First-principles data

crystal; space group; case; method; remark; result
Sc4AgCu; P4/mmm; -; r²SCAN; doubtful; density of states within about 0.2 eV of the Fermi energy 0.904 states/eV per atom
Ta6GaSb; Pm-3; neutral Sb-on-Ta antisite defect, 32 atoms per supercell, pure elements as reference; PET-OMAD-S (machine-learned potential); -; formation enthalpy 1.31 eV